* cubic Zr3Te [Pm-3m, cubic]: r²SCAN+SOC density of states within about 0.2 eV of the Fermi energy 1.143 states/eV per atom